Computed values

HSE06 run on copper(I) dichromate [C2/c] finished: max abs(m) in Cr atomic spheres = 0.74 μB, max abs(m) in Cu atomic spheres = 0.73 μB, max abs(m) in O atomic spheres = 0.10 μB
HSE06 run on Ba1 F6 Ni1 Sr1 [P-31c] finished: max abs(m) in Ni atomic spheres = 1.77 μB
HSE06 run on Ga4 La1 Mn3 O12 [Im-3] finished: max abs(m) in Mn atomic spheres = 3.36 μB
HSE06 run on Cr1 Li4 O6 Re1 [C2] finished: max abs(m) in Cr atomic spheres = 2.43 μB, max abs(m) in Re atomic spheres = 0.90 μB
HSE06 run on Na2FeReO6 [R-3] finished: max abs(m) in Fe atomic spheres = 4.04 μB
HSE06 run on Ni2CoO2(BO3) [Pbam] finished: max abs(m) in Ni atomic spheres = 1.70 μB, max abs(m) in O atomic spheres = 0.11 μB
HSE06 run on Ba2 In1 O6 U1 [I4/m] finished: max abs(m) in U atomic spheres = 0.87 μB
HSE06 run on La2CuCoO6 [P21/c] finished: max abs(m) in Co atomic spheres = 2.96 μB, max abs(m) in Cu atomic spheres = 1.01 μB
HSE06 run on Cu1 La2 O6 Zn1 [R-3] finished: max abs(m) in Cu atomic spheres = 0.81 μB
HSE06 run on Ac2 Na1 O6 W1 [R-3] finished: max abs(m) in W atomic spheres = 0.41 μB
HSE06 run on Fe1 O5 Pb1 Pu1 [C2/c] finished: max abs(m) in Fe atomic spheres = 3.79 μB, max abs(m) in Pu atomic spheres = 2.88 μB, max abs(m) in O atomic spheres = 0.17 μB
HSE06 run on Cl6 Co1 Mg2 [P-31m] finished: max abs(m) in Co atomic spheres = 2.69 μB